Calculated properties

S4 Y2 Zn1 in Pnma, Sᵢ defect, in the growth regime where the defect forms most readily | r2SCAN with HSE06 band edges (remark: further charges may be stable) | formation energy with Fermi level at valence band top (charge +4) -0.51 eV | formation energy with Fermi level at valence band top (charge +3) -0.30 eV | formation energy with Fermi level at valence band top (charge +2) -0.09 eV | formation energy with Fermi level at valence band top (charge +1) 0.39 eV | formation energy with Fermi level at valence band top (charge 0) 0.85 eV | formation energy with Fermi level at valence band top (charge -2) 5.19 eV
Ba1 Cu1 Sc1 Se1 Te2 in Cmcm, V_Ba defect, in the growth regime where the defect forms most readily | r2SCAN+rVV10 with HSE06 band edges | formation energy with Fermi level at valence band top (charge 0) 1.41 eV | formation energy with Fermi level at valence band top (charge -1) 1.42 eV | formation energy with Fermi level at valence band top (charge -2) 1.48 eV